DFT results

Task: estimate the r²SCAN on HSE06 geometries result for Ti on Mg's site next to a vacancy of O in MgO [Fm-3m] (charge 0, spin 1, about C4v symmetry, nucleus: O with 5 Mg at 2.08 to 2.10 Å and 1 Ti at 2.27 Å, 2.27 Å from the atom with the most spin).
Answer: nuclear quadrupole coupling constant of ¹⁷O -0.37 MHz and atomic spin population (Voronoi partitioning) 0.033 electrons

Task: estimate the r²SCAN on HSE06 geometries result for a Ga–Cu defect pair (Ga$_\text{Al}$–Cu$_\text{i}$) in α-Al$_2$O$_3$ (charge 0, spin 1/2, about C3 symmetry, nucleus: O with 3 Al at 1.84 to 2.04 Å and 1 Ga at 1.92 Å, 1.92 Å from the atom with the most spin, mean of 3 alike) (remark: this charge is never the stable one).
Answer: nuclear quadrupole coupling constant of ¹⁷O 2.68 MHz and atomic spin population (Voronoi partitioning) 0.033 electrons

Task: estimate the DD-PBE0 on HSE06 geometries result for a Sn–W defect pair (Sn$_\text{Hf}$–W$_\text{Hf}$) in monoclinic HfO$_2$ [P2$_1$/c] (charge -2, spin 1, about C1 symmetry, nucleus: O with 1 W at 1.99 Å, 1 Hf at 2.04 Å and 1 Sn at 2.28 Å, 1.99 Å from the atom with the most spin) (remark: the sign means little, as η is near 1).
Answer: nuclear quadrupole coupling constant of ¹⁷O -2.36 MHz

Q: What does r²SCAN on HSE06 geometries give for a Sc–vacancy defect pair (Sc$_\text{Hf}$–Va$_\text{O}$) in HfZrO$_4$ [Pc] (polar orthorhombic phase, Hf and Zr in alternate (001) planes, charge +2, spin 1/2, on the O site with 2 Hf and 1 Zr at a mean 2.11 Å, about C1 symmetry, nucleus: O with 2 Zr at 2.17 to 2.27 Å and 1 Sc at 2.24 Å, with the most spin)?
A: The nuclear quadrupole coupling constant of ¹⁷O is -11.8 MHz and the atomic spin population (Voronoi partitioning) is 0.716 electrons.

Q: What does r²SCAN on HSE06 geometries give for substitutional Bi on the Y site in cubic Y$_2$O$_3$ [Ia$\bar{3}$] (charge -3, spin 1/2, on the Y site with 6 O at a mean 2.28 Å, about C1 symmetry, nucleus: O with 3 Y at 2.20 to 2.26 Å and 1 Bi at 2.36 Å, 2.36 Å from the atom with the most spin) (remark: this charge is never the stable one)?
A: The nuclear quadrupole coupling constant of ¹⁷O is -2.95 MHz and the atomic spin population (Voronoi partitioning) is 0.061 electrons.

Task: estimate the DD-PBE0 on HSE06 geometries result for substitutional Cd on the Si site in α-quartz SiO$_2$ (charge -1, spin 1/2, about C1 symmetry, nucleus: O with 1 Si at 1.57 Å and 1 Cd at 2.05 Å, 2.97 Å from the atom with the most spin) (remark: the sign means little, as η is near 1).
Answer: nuclear quadrupole coupling constant of ¹⁷O 3.13 MHz

Task: estimate the HSE06 hybrid DFT result for a P–P defect pair (P$_\text{Si}$–P$_\text{Si}$) in zircon-type ZrSiO$_4$ (charge +1, spin 1/2, about Cs symmetry, nucleus: O with 1 Si at 1.61 Å and 2 Zr at 2.19 to 2.21 Å, 2.21 Å from the atom with the most spin, mean of 2 alike) (remark: this charge is never the stable one; the sign means little, as η is near 1).
Answer: nuclear quadrupole coupling constant of ¹⁷O 2.92 MHz and nuclear quadrupole coupling asymmetry η 0.96

Task: estimate the r²SCAN on HSE06 geometries result for substitutional Ru on the Ti site in antiferrodistortive SrTiO$_3$ (charge +2, spin 1, about C1 symmetry, nucleus: O with 1 Ru at 1.88 Å, 1 Ti at 2.12 Å and 2 Sr at 2.70 to 2.73 Å, 1.88 Å from the atom with the most spin) (remark: some of the distortion may be the host's own).
Answer: nuclear quadrupole coupling constant of ¹⁷O -2.93 MHz and atomic spin population (Voronoi partitioning) 0.092 electrons

Task: estimate the r²SCAN on HSE06 geometries result for Tc on Ge's site in rutile GeO2 [P42/mnm] (charge +2, spin 1/2, about D2h symmetry, nucleus: O with 1 Tc at 1.88 Å and 2 Ge at 1.96 Å, 1.88 Å from the atom with the most spin, mean of 2 alike).
Answer: nuclear quadrupole coupling constant of ¹⁷O 3.72 MHz and atomic spin population (Voronoi partitioning) -0.012 electrons

Task: estimate the r²SCAN on HSE06 geometries result for substitutional W on the Zr site in baddeleyite (ZrO$_2$) (charge +1, spin 1/2, about C1 symmetry, nucleus: O with 1 W at 1.95 Å and 2 Zr at 2.13 to 2.24 Å, 1.95 Å from the atom with the most spin).
Answer: nuclear quadrupole coupling constant of ¹⁷O -2.52 MHz and atomic spin population (Voronoi partitioning) 0.030 electrons

Q: What does HSE06 hybrid DFT give for a P–Ti defect pair (P$_\text{Si}$–Ti$_\text{Hf}$) in tetragonal HfSiO$_4$ [I4$_1$/amd] (charge -2, spin 1/2, about C1 symmetry, nucleus: O with 1 Si at 1.62 Å, 1 Ti at 2.05 Å and 1 Hf at 2.21 Å, 2.05 Å from the atom with the most spin) (remark: the sign means little, as η is near 1)?
A: The nuclear quadrupole coupling constant of ¹⁷O is 2.57 MHz and the nuclear quadrupole coupling asymmetry η is 0.99.

Q: What does r²SCAN on HSE06 geometries give for substitutional Pd on the Ti site in rutile TiO$_2$ (charge -2, spin 1, about D2h symmetry, nucleus: O with 2 Ti at 1.86 Å and 1 Pd at 2.16 Å, 2.16 Å from the atom with the most spin, mean of 4 alike)?
A: The nuclear quadrupole coupling constant of ¹⁷O is -2.64 MHz and the atomic spin population (Voronoi partitioning) is 0.086 electrons.